DFT results

crystal & symmetry & case & method & remark & result \\
\hline
Zr$_{2}$HfC & C2/c, No. 15 & - & r2SCAN & - & theoretical bandgap 0.00 eV \\
Y2GeS & R-3m & - & r2SCAN & - & V/N 23.6 Å3/atom \\
CrMo$_{3}$ & Pm-3n, No. 223 & - & PBEsol+SOC & - & electronic density of states near the Fermi level (within about 0.2 eV) 0.654 states/eV per atom \\
PbSe$_{2}$ & Pa-3, No. 205 & ε$_{biax}$ = +2.4% in the (111) plane & PBEsol & without LO-TO splitting & highest phonon wavenumber at q = 0 (without LO–TO splitting) 264 1/cm \\